Computed values

crystal	case	functional	remark	result
Mn on the Zn site at the 180° domain boundary on the (21-30) plane in wurtzite ZnO	IDB* inversion domain boundary, kinks every 2½ unit cells, wall step by motion of these kinks, defect charge 0, 1 defect per 89 Å² of wall	PBEsol on r2SCAN+rVV10 geometries	not checked against measurements	domain-wall step barrier through the defect, easier direction 0.452 eV; energy barrier for the domain wall to step through the defect in the harder direction 0.452 eV; overall energy barrier for the domain wall to pass the defect, easier direction 0.499 eV; maximum cumulative energy rise as the domain wall passes the defect, harder direction 0.514 eV; domain-wall motion barrier without the defect, for the same wall area 0.482 eV
V_O point defect at the 180° DW on (010) in o-ZrO2 (Pca2_1)	unflipped tetragonal distortion, zero polar-layer shift across the wall, q = 0, defect at x = 0.25, y = 0.25, z = 0.25 of the nonpolar parent cell, 4-fold O site, areal density 1/(54 Å²) on the wall, wall migration with oxygen remaining in the same tetrahedral hole	LDA on r2SCAN+rVV10 geometries	not checked against measurements; may be far too low, as this method favours a form midway through the step	domain-wall step barrier through the defect, easier direction 0.104 eV; energy barrier for the domain wall to step through the defect in the harder direction 0.104 eV; domain-wall motion barrier without the defect, for the same wall area 0.174 eV
polar orthorhombic Pca2₁ ZrO2 with Al on an Zr site paired with a vacant O site at the 180° domain wall on (010)	Pbca-type DW (tetragonal-mode reversal, no polar-layer shift), charge state +1, complex at (0, 0, 0) and (-0.25, -0.25, -0.25) of the nonpolar parent, 3-coordinate O site, 54 Å² of DW per complex, DW migration with O crossing the cation plane	r2SCAN+rVV10	not checked against measurements; the defect partly reverses its neighbours; the defect changes its form as the wall passes; a layer can be half reversed, so the wall's places are only nominal; a lower form, in which an atom hops or much of the host moves, isn't counted; uncorrected for its images' field, which can attract the wall	domain-wall step barrier through the defect, easier direction 0.544 eV; energy barrier for the domain wall to step through the defect in the harder direction 0.664 eV; overall energy barrier for the domain wall to pass the defect, easier direction 1.003 eV; maximum cumulative energy rise as the domain wall passes the defect, harder direction 1.405 eV
V_O point defect at the 180° DW on (100) in o-HfO2 (Pca2_1)	unflipped tetragonal distortion, zero polar-layer shift across the wall, q = +1, defect at x = 0.25, y = 0.75, z = 0.25 of the nonpolar parent cell, 3-fold O site, areal density 1/(51 Å²) on the wall, wall migration with oxygen remaining in the same tetrahedral hole	r2SCAN on r2SCAN+rVV10 geometries	not checked against measurements; the wall slides freely from some places; the fixed cell favours places midway through a step; depends on the cell's width; uncorrected for its images' field, which can attract the wall	domain-wall step barrier through the defect, easier direction 0.099 eV; energy barrier for the domain wall to step through the defect in the harder direction 0.100 eV; overall energy barrier for the domain wall to pass the defect, easier direction 0.532 eV; maximum cumulative energy rise as the domain wall passes the defect, harder direction 0.537 eV